DFT results

Formula; Theory; Remark; Migration energy of the Ru–vacancy pair on Ir sites along [1-10] [eV]; Migration energy of the Ru–vacancy pair on Ir sites along [33-2] [eV]
diffusion of Ru along the Σ11 (113)[1-10] symmetric tilt GB in fcc Ir; DFT (PBEsol); the same calculation in r2SCAN missed its lab check; 1.33; 2.69